Computed values

1. TlLaSe2 in R-3m: r2SCAN r2SCAN high-frequency relative permittivity 6.91
2. InSiTe3 in P-31m: r2SCAN r2SCAN high-frequency relative permittivity 12.30
3. YBiSn2O7 in Imma: r2SCAN r2SCAN high-frequency relative permittivity 4.68
4. Cu2CdO4 in I41/a: r2SCAN r2SCAN high-frequency relative permittivity 9.68